{"formula": "amorphous Si3N4 with 4.3 NH2 and 4.3 NH per nm²", "case": "reaction N-H* + Ru(EtCp)2 → N-Ru(EtCp)* + EtCpH (Ru(EtCp)2 = bis(ethylcyclopentadienyl)ruthenium) at a full inhibitor layer of (3-aminopropyl)triethoxysilane (bound by APTES → SiC9H22NO3* + H*; 1.7 per nm²), less one molecule per cell,, 1.16 nm² cell, gas at 10 Pa", "xc": "transition-state theory on ωB97M-V//r2SCAN+rVV10", "remark": "not checked against measurements; its edge-sharing tetrahedra may be unusually reactive; one patch of a glass that a learned potential made; the separated products may be too high; the slab has a lower form; with estimated vibrations", "Arrhenius activation energy of desorption of the gaseous product (250 °C) [eV]": 0.83, "log10 of the rate constant of desorption of the gaseous product in s⁻¹ (250 °C)": 10.4}
{"formula": "Si-H-terminated α-cristobalite SiO2(101) (4.9 groups/nm²)", "case": "methoxo(methyl)bis(methylcyclopentadienyl)hafnium adsorbed, 1.63 nm² supercell, gas pressure 10 Pa", "xc": "transition-state theory on rev-vdW-DF2//r2SCAN+rVV10", "remark": "not checked against measurements", "log10 of the equilibrium fractional coverage by the intact molecule, ignoring reactions (250 °C)": -9.8}